First-principles data

InGaZnO₄ (amorphous, quench rate = 3 K/ps), O atom (bonded to 2 In and 1 Ga at 1.82 to 2.16 Å) (the higher in coupling of 2 such), defect-free, quenched sample 2
functional: LAK on r2SCAN geometries
remark: such values missed their lab check; a learned potential made the glass
quadrupole coupling C_Q of ¹⁷O: 4.92 MHz